Simulation summary

According to SevenNet-0 (machine-learned potential), InBAl2SbP3 [Pmm2] has a mixing energy relative to InBAl2Sb4 and InBAl2P4 in the Pmm2 structure of -1.597 meV/atom.